Calculated properties

Crystal; Space group; Functional; Remark; Result; observed
CdHg3SeTe3; Cm, no. 8; HISS; -; calculated band gap 0.59 eV; -
Ge2BiAsTe5; Cm; r²SCAN; -; "density 6.178 g/cm³; mean distance to the nearest neighbour 2.722 Å; lattice constant a 13.70 Å; lattice constant b 6.047 Å; lattice constant c 9.712 Å; β of the conventional cell 134.5 °"; -
BaTiO3; R-3; GGA-PBEsol; -; static dielectric constant 17.5; BaTiO3 (perovskite): static permittivity = 1700 (ceramic, 298 K, at 2200 Hz)
Pb5SrTe6; C2/m, no. 12; GGA-PBEsol; without LO-TO splitting; highest zone-center phonon frequency 125 cm-1; -
Al4Ga2P3Sb3; P-4m2, no. 115; GGA-PBEsol; -; mean electron effective mass 0.13 m_e; -
Al4Nb3Ti3W2; I4/mmm, no. 139; r²SCAN; -; "density of states within about 0.4 eV of the Fermi level 0.676 states/eV per atom; highest zone-centre vibration of the computed cell 342.4 cm⁻¹; energy of mixing from Ti3WAl2 and Nb3WAl2 in the P4/mmm structure -8.499 meV/atom"; -
Zr2Zn; C2/m; r²SCAN+SOC; -; calculated band gap 0.00 eV; -
MgO8Sb4; P-1, no. 2; OFR2; -; calculated band gap 1.72 eV; -